Computed values

When orthorhombic ZnSiN2 [Pna21] is calculated with SCAN, the calculated Eg (direct) is 3.936 eV. When SnSi4C5 [P3m1] is calculated with HSE06@PBE, the calculated Eg (direct) is 3.518 eV.